| Formula | Symmetry | Theory | Calculated band gap [eV] |
|---|---|---|---|
| CuBiO2 | P3m1 | GW (G0W0 from PBE) | 1.41 |